r²SCAN+rVV10 run on Cs2GdYS4 in P-3m1 finished: mean Cs Bader volume = 35.1 Å3, mean Gd Bader volume = 16.9 Å3, mean Y Bader volume = 14.8 Å3, mean S Bader volume = 32.4 Å3
r²SCAN run on PbGa₂O₄ in Ama2 finished: band gap pressure coefficient = -32.8 meV/GPa, computed derivative of the band gap with respect to ln V = 2.18 eV, computed direct-gap volume deformation potential a_V = 2.01 eV, bulk modulus = 66.4 GPa